{"compound": "ScPd₁₅Cu₄", "space_group": "P4/mmm", "method": "r2SCAN", "interband ε_2 at 3 eV": 11, "interband ε_2 at 5 eV": 6.2}
{"compound": "MgRhPdSn", "space_group": "F4̄3m", "method": "r2SCAN", "interband ε_2 at 0.5 eV": 42, "interband ε_2 at 0.75 eV": 11, "interband ε_2 at 1 eV": 5.6, "interband ε_2 at 1.25 eV": 5.6, "interband ε_2 at 1.5 eV": 6.5, "interband ε_2 at 2 eV": 7.2}
{"compound": "Hf5NbN6", "space_group": "C2/m", "method": "r2SCAN", "interband ε_2 at 3 eV": 2.7, "interband ε_2 at 5 eV": 2.9}
{"compound": "HfMoZn₄", "space_group": "F4̄3m", "method": "r2SCAN", "interband ε_2 at 0.5 eV": 77, "interband ε_2 at 0.75 eV": 41, "interband ε_2 at 1 eV": 47, "interband ε_2 at 1.25 eV": 19, "interband ε_2 at 1.5 eV": 18, "interband ε_2 at 2 eV": 21}